With DFT-r2SCAN, we obtain for N5Ta2W [C2/m, #12] a shear modulus of 97 GPa and a Young's modulus of 257 GPa. Calculations on BaFeLaO5Zn [P4mm, #99] with DFT-HSE06 yield a calculated least direct gap of 2.17 eV, a density of 6.44 g/cm³ and an energy above competing phases of 33 meV/atom. With DFT-r2SCAN, we obtain for IrOs3 [P63/mmc, #194] a density of 22.50 g/cm³, an energy above competing phases of 11 meV/atom, a cohesive energy of 7.87 eV/atom and a states at Fermi level of 0.62 per eV per atom. Calculations on GeMgSr3Te2 [P4/nmm, #129] with r2SCAN+rVV10 yield a bulk modulus of 38 GPa.